## Zn2SnO4 (P4122) doped with Mo on 3.12% of the Zn sites (7.7×10²⁰ cm⁻³), charge-neutral periodic doping, site bonded to 6 oxygen atoms, cell fixed to the undoped r2SCAN lattice, no spin-orbit interaction
TASK on r2SCAN geometries results
remark: not checked against measurements
M_rms·V_cell for dopant scattering of electrons (q = 0.63 Å⁻¹, states 1.11 eV from E_c): 23 eV Å³

## P6_3mc ZnO with a substitutional Br_O concentration of 5.9×10²⁰ cm⁻³ (1.39% of O sites), neutral dopants in a periodic supercell, undoped r2SCAN lattice parameters, without SOC
TASK on r2SCAN geometries results
remark: not checked against measurements
M_rms·V_cell for dopant scattering of electrons (q = 0.40 Å⁻¹, states 0.54 eV from E_c): 83 eV Å³